First-principles data

[r²SCAN+rVV10] Si(110) with adsorbed H covering the rest of the surface, band of the bend of SiH bonded to Ge and two Si (2 modes per cell) at the reacting site before the step SiH2Cl2(g) → SiH2Cl* + Cl* (at two bonded surface atoms (bare Ge and bare Ge)), lateral cell size 1.3 nm²: position of the band's lowest-lying mode in the harmonic approximation = 609 cm⁻¹, position of the band's highest-lying mode in the harmonic approximation = 642 cm⁻¹